Calculations on a Ga atom (neighbours O at 1.84, 1.87, 1.92, 1.97 and 2.06 Å; nearest metal Ga at 2.76 Å; 4.27 Å from the defect) at interstitial H (charge 0; as unbonded H; nearest metals Zn at 2.4 Å, Ga at 2.6 Å, Ga at 2.7 Å, Ga at 2.7 Å and Ga at 2.8 Å) in a-GaZnO (Ga:Zn = 5:1) with HSE06 on r2SCAN geometries (remark: a learned potential made the glass; this form is never the stable one in HSE06) yield a s-orbital spin population in the atom's PAW sphere of 0.001 electrons, a p spin population ρ<sub>p</sub> inside the atom's PAW sphere of 0.002 electrons and a local d spin magnetization in the PAW sphere of 0.001 electrons.
With RPBE//r2SCAN+rVV10, we obtain for the etch step SF6(g) → F (on 1 Zr) + F (on 2 Zr) + SF4 (on 1 Zr), where the SF4 is held only through its F, with no bond from its S to the surface (SF6 breaking its S-F bond) on bare m-ZrO<sub>2</sub>(-111) surface (1.33 nm² cell) (remark: not checked against measurements) a reaction energy ΔE for the same dissociation step (most stable product found relative to the isolated reactants, possibly bonded differently than in the equation) of -0.86 eV.